Computed values

## hydroxyl-covered monoclinic HfO2(-111) with OH densities of 2.3 nm⁻² (terminal) and 2.3 nm⁻² (bridging), surface O atom (bonded to H and Hf, and to Si of the adsorbate; donating an H bond to Cl; 0.1 Å above the adsorbate-free surface's top heavy atom) beside reacted SiH3Cl (split into SiH3 (on Hf and O) and Cl (on Hf)), coverage 0.76 per nm²
PBEsol ΔSCF on r²SCAN+rVV10 geometries results
remark: its lab check passed, but had no case like this; other products may be lower
core-level O 1s binding energy (from the vacuum level of the adsorbate-free surface, calibrated to one measured line): 537.70 eV
core-level O 1s binding-energy shift (relative to the substrate's own line): 2.35 eV

## Al2O3(0001) (α phase, clean surface), surface O atom (bonded to 5 Al; 2.2 Å below the adsorbate-free surface's top heavy atom; one of 2 alike) beside the adsorbed product of the step HfCl4 → HfCl3* + Cl*, coverage 0.73 per nm²
HSE06 ΔSCF on r²SCAN+rVV10 geometries results
remark: its lab check passed, but had no case like this; the product may have lower forms
core-level O 1s binding energy (from the vacuum level of the adsorbate-free surface, calibrated to one measured line): 535.79 eV
core-level O 1s binding-energy shift (relative to the substrate's own line): 0.56 eV

## α-cristobalite SiO2(101) slab terminated by 2.4 Me3SiO and 2.4 OH groups per nm² of surface, O atom (in O2; bonded to O, and to Si of the surface) of reacted O2 (turned into CH3O2 (with CH3 from the slab, on Si)), coverage 0.61 per nm²
HSE06 ΔSCF on r²SCAN+rVV10 geometries results
remark: its lab check passed, but had no case like this; one of several forms of this termination; other products may be lower; less sure, as electrons probably drifted into a level that the hole pulls down
core-level O 1s binding energy (from the vacuum level of the adsorbate-free surface, calibrated to one measured line): 538.03 eV
core-level O 1s binding-energy shift (relative to the substrate's own line): 0.81 eV

## bare rutile TiO2(110), O atom (in ClMoO2; bonded to Mo, and to Ti of the surface) of the adsorbed product of the step MoO2Cl2 → MoO2Cl* + Cl*, coverage 0.87 per nm²
PBEsol ΔSCF on r²SCAN+rVV10 geometries results
remark: its lab check passed, but had no case like this; the product may have lower forms
core-level O 1s binding energy (from the vacuum level of the adsorbate-free surface, calibrated to one measured line): 536.31 eV
core-level O 1s binding-energy shift (relative to the substrate's own line): 0.20 eV

## p(2×2) asymmetric-dimer reconstruction of clean Si(100), O atom (bonded to C, and to Si of the surface) of intact adsorbed acetic acid, coverage 0.85 per nm²
HSE06 ΔSCF on r²SCAN+rVV10 geometries results
core-level O 1s binding energy (from the vacuum level of the adsorbate-free surface, calibrated to one measured line): 536.04 eV

## pristine (001) facet of m-ZrO2, surface O atom (bonded to 3 Zr; 1.7 Å below the surface's top heavy atom; one of 4 alike)
HSE06 ΔSCF on r²SCAN+rVV10 geometries results
remark: its lab check passed, but had no case like this; the surface is metastable, as it has a lower form
core-level O 1s binding energy (from the vacuum level, calibrated to one measured line): 535.98 eV
core-level O 1s binding-energy shift (relative to the substrate's own line): 0.30 eV

## clean NiAl(110), O atom (bonded to C, and to Al of the surface; one of 2 alike) of intact adsorbed CO2, coverage 1.08 per nm²
RPBE ΔSCF on r²SCAN+rVV10 geometries results
remark: its lab check passed, but had no case like this; at best metastable, as a reacted form is lower
core-level O 1s binding energy (from the Fermi level, calibrated to one measured line): 531.07 eV

## gaseous tetrakis(tert-butoxo)titanium (Ti(OtBu)4), O atom (bonded to C and Ti; one of 4 alike), isolated molecule
HSE06 ΔSCF on r²SCAN+rVV10 geometries results
core-level O 1s binding energy (from the vacuum level, calibrated to one measured line): 536.17 eV
core-level O 1s binding-energy shift (relative to O bonded to 2 H in gaseous H2O): -3.73 eV